Calculated properties

1. TaRuRhTi in P4mm: rev-vdW-DF2 volume 15 Å³/atom